{"formula": "CF2 adsorbed on Ge(100)-(2×1), with one SH and one H on each dimer, and every SH on the same side of the row", "case": "coverage 0.78 per nm², intact", "xc": "r2SCAN+rVV10", "remark": "at best metastable, as a reacted form is lower in r2SCAN+rVV10", "minimum non-bonding separation of adsorbate C from surface S [angstrom]": 2.85, "largest C-F bond length change upon adsorption [angstrom]": 0.007}